wurtzite AlN, complex of substitutional Li on the Al site and substitutional O on the N site, charge state 0, total spin 1/2, point group approx. Cs; HSE06 hybrid DFT; total spin population on the Al atoms 0.00 electrons; total spin population on the Li atoms 0.02 electrons; total spin population on the N atoms 0.97 electrons; total spin population on the O atoms 0.00 electrons